the reaction CH3CH* → CH2CH* + H* on Ru(10-15)
functional: rev-vdW-DF2
remark: this method missed its lab check
activation energy (Ea) relative to the adsorbed reactant state: 0.25 eV

Mo–H bond cleavage in adsorbed MoH on Mo(110), leaving Mo* and H*
functional: r²SCAN+rVV10//rev-vdW-DF2
remark: the same calculation in rev-vdW-DF2 missed its lab check
activation energy (Ea) relative to the adsorbed reactant state: 0.17 eV